Computed values

r2SCAN meta-GGA gives a cadmium-for-indium substitution (Cd$_{\mathrm{In}}$) in rh-In$_{2}$O$_{3}$ (doped with 25% cadmium) a calculated largest energy gap near the Fermi level of 1.504 eV and a calculated occupied-unoccupied gap of 0.000 eV. In the lab, undoped In2O3 (corundum (α), R-3c) shows an optical gap of 3.7 eV. DFT-LDA gives the (111) surface of L12 PtFe3 (Pm-3m) (4.3 Å film) a N(E) within ~0.2 eV of E$_{F}$ of 1.407 states/eV per atom, a spin polarization near E$_{F}$ of -65.04 % and a largest single-site spin moment (m$_{max}$) of 2.778 μB. GGA-PBEsol gives the monoclinic Rb$_{2}$CaHfSe$_{4}$ (010) surface (C2/m) (film 4.0 angstroms in thickness) a conduction band minimum below the vacuum level of 2.58 eV. PBE+D3(BJ) predicts that a sheet of Sb2SSeTe (R3m) (1 layer) (remark: doubtful) has a VBM depth below vacuum of 5.44 eV.